Computed values

DFT-r2SCAN predicts that AuBaGa₃ (space group Cmcm) has a reflectance (450 nm) of 53 %, a reflectance (550 nm) of 53 %, a reflectance (633 nm) of 57 % and a reflectance (650 nm) of 58 %. DFT-r2SCAN predicts that Rh₅Sn (space group C2/m) has a reflectance (450 nm) of 67 %, a reflectance (550 nm) of 71 %, a reflectance (633 nm) of 74 % and a reflectance (650 nm) of 74 %. DFT-r2SCAN gives Mg2Bi (space group I4/mmm) a reflectance (450 nm) of 57 %, a reflectance (550 nm) of 54 %, a reflectance (633 nm) of 57 % and a reflectance (650 nm) of 57 %. DFT-r2SCAN gives Al₅NiRu₄ (space group P4/mmm) a reflectance (450 nm) of 38 %, a reflectance (550 nm) of 36 %, a reflectance (633 nm) of 48 % and a reflectance (650 nm) of 52 %. DFT-r2SCAN gives Ga₃Ir₂NiZr₃ (space group P-62m) a reflectance (450 nm) of 51 %, a reflectance (550 nm) of 48 %, a reflectance (633 nm) of 54 % and a reflectance (650 nm) of 54 %. DFT-r2SCAN predicts that GeIrLa (space group Pnma) has a reflectance (450 nm) of 46 %, a reflectance (550 nm) of 45 %, a reflectance (633 nm) of 46 % and a reflectance (650 nm) of 47 %. DFT-r2SCAN gives Ga₂La₂Sn (space group P4/mbm) a reflectance (450 nm) of 55 %, a reflectance (550 nm) of 57 %, a reflectance (633 nm) of 59 % and a reflectance (650 nm) of 58 %. DFT-r2SCAN gives AuIn₃La (space group I4mm) a reflectance (450 nm) of 58 %, a reflectance (550 nm) of 58 %, a reflectance (633 nm) of 60 % and a reflectance (650 nm) of 61 %. DFT-r2SCAN predicts that BiIn₃Pt₁₂ (space group P4/mmm) has a reflectance (450 nm) of 61 %, a reflectance (550 nm) of 61 %, a reflectance (633 nm) of 64 % and a reflectance (650 nm) of 65 %. DFT-r2SCAN gives Sc4Pt5Ag (space group P4/mmm) a reflectance (450 nm) of 39 %, a reflectance (550 nm) of 43 %, a reflectance (633 nm) of 48 % and a reflectance (650 nm) of 49 %. DFT-r2SCAN predicts that Hf₂Mg₃Ni₂ (space group Cmmm) has a reflectance (450 nm) of 56 %, a reflectance (550 nm) of 60 %, a reflectance (633 nm) of 63 % and a reflectance (650 nm) of 62 %. DFT-r2SCAN gives RuSi₂Y (space group Pnma) a reflectance (450 nm) of 41 %, a reflectance (550 nm) of 47 %, a reflectance (633 nm) of 51 % and a reflectance (650 nm) of 51 %. r²SCAN+rVV10 predicts that AsBaRhSr (space group Amm2) has a reflectance (450 nm) of 41 %, a reflectance (550 nm) of 50 %, a reflectance (633 nm) of 52 % and a reflectance (650 nm) of 50 %. DFT-r2SCAN predicts that AuBa₄Pd₃ (space group Pmm2) has a reflectance (450 nm) of 42 %, a reflectance (550 nm) of 42 %, a reflectance (633 nm) of 42 % and a reflectance (650 nm) of 42 %. DFT-r2SCAN gives CoIn₅Sc (space group P4/mmm) a reflectance (450 nm) of 58 %, a reflectance (550 nm) of 65 %, a reflectance (633 nm) of 60 % and a reflectance (650 nm) of 59 %. DFT-r2SCAN predicts that AlAuC₂Mn₄ (space group P-6m2) has a reflectance (450 nm) of 49 %, a reflectance (550 nm) of 51 %, a reflectance (633 nm) of 57 % and a reflectance (650 nm) of 58 %.